First-principles data

[DFT-r2SCAN] Co2AgAl in P3m1, (11-20) surface, 6.7 Å film: work function = 4.28 eV
[DFT-HSE06] Fe7Ni3, thin film exposing the (100) face, ~13 Å thick ({110} of the parent cubic lattice), outermost Fe replaced by Co: work function = 4.26 eV
[DFT-HSE06] ScPt5Zn4 in P4/mmm, (110) surface, 8.2 Å film: work function = 4.34 eV
[DFT-PBEsol] rhombohedral Nb2W5 in R-3m, (10-11) slab, d_slab = 7.6 Å: work function = 4.04 eV
[r2SCAN+SOC] orthorhombic HfNb2Sb in Cmcm, (001) slab, d_slab = 7.1 Å: work function = 3.95 eV
[DFT (LDA)] tetragonal TiAu4 in I4/m, (100) slab, d_slab = 9.7 Å: work function = 5.40 eV
[DFT-HSE06] HfFeRhAl in F-43m, (110) surface, 6.5 Å film (remark: doubtful): work function = 4.42 eV
[r2SCAN+D3(BJ)-ATM] monoclinic HfTi4MoN6 in C2/m, (100) slab, d_slab = 4.5 Å: work function = 3.50 eV
[r2SCAN+SOC] orthorhombic LaRhAl2 in Cmcm, (110) slab, d_slab = 11.8 Å: work function = 4.33 eV
[rev-vdW-DF2] HfZrS2Te2 in P2/m, sheet, 2 layers: work function = 5.23 eV
[HISS] delta′-Ti2N in I41/amd, (101) surface, 3.7 Å film (remark: doubtful: the k-mesh, or the interpolation on it, may be too coarse): work function = 2.71 eV
[HISS] FePt2Ni in I-4m2, (100) surface, 9.3 Å film: work function = 4.80 eV
[DFT-HSE06] orthorhombic ZrIrSi in Pnma, (100) slab, d_slab = 13.0 Å: work function = 4.88 eV
[DFT-r2SCAN] tetragonal IrCu in P4/nmm, (110) slab, d_slab = 7.7 Å: work function = 5.20 eV
[DFT-PBEsol] Nb5Pd4As4, thin film exposing the (110) face, approx. thickness 7 Å, Ni instead of the outermost Pd: work function = 4.28 eV
[DFT (LDA)] monoclinic TaMoS2Te2 in Pm, two-dimensional structure, number of layers: 2 (remark: doubtful): work function = 5.26 eV
[DFT (LDA)] Mn3Sn in P63/mmc, (0001) surface, 4.2 Å film: work function = 4.63 eV
[DFT-HSE06] hexagonal ScInAl in P-6m2, (11-20) slab, d_slab = 7.0 Å: work function = 4.24 eV
[mBEEF] Zr2AgAl in I4/mmm, (100) surface, 8.6 Å film: work function = 3.81 eV
[DFT-PBEsol] monoclinic PtPdTe2Se2 in P21/c, (010) slab, d_slab = 9.8 Å: work function = 4.82 eV
[DFT-HSE06] Au2Ag8Zn, thin film exposing the (001) face, ≈12-Å-thick layer, indices in the ordered crystal's lattice basis: work function = 4.19 eV
[DFT-PBEsol] Sc2HfIr3 in P4/mmm, (101) surface, 11.9 Å film: work function = 3.68 eV
[DFT-r2SCAN] hexagonal HfZrSbAs in P-6m2, (11-20) slab, d_slab = 7.7 Å: work function = 4.09 eV
[DFT-PBEsol] Sr3PtGa3Ge2 in P-62m, (10-10) surface, 18.6 Å film: work function = 2.76 eV
[vdW-DF3-opt1] Sr2Ag in Pnma, (001) surface, 11.1 Å film: work function = 2.71 eV
[DFT-PBEsol] tetragonal ZrRhPdAl in I-4m2, (100) slab, d_slab = 4.1 Å: work function = 3.65 eV
[DFT-r2SCAN] TaW2MoN4 in P-6m2, (11-20) surface, 5.7 Å film: work function = 4.01 eV
[r2SCAN+D3(BJ)-ATM] hexagonal MgV4GaC2 in P-6m2, (11-20) slab, d_slab = 4.4 Å: work function = 3.89 eV
[DFT-r2SCAN] NbMo4SSe9, neutral Nb_{Mo} (next to 6 Se) in a sheet, supercell of 30 atoms (remark: doubtful): work function = 5.64 eV
[MGGAC] tetragonal LaUAs2 in P4/mmm, (110) slab, d_slab = 11.8 Å: work function = 3.60 eV
[DFT-HSE06] Y4ZnGa3 in Imm2, (010) surface, 8.6 Å film: work function = 3.25 eV
[BEEF-vdW] HfAgZn, thin film exposing the (11-20) face, thickness t ≈ 9 Å: work function = 4.67 eV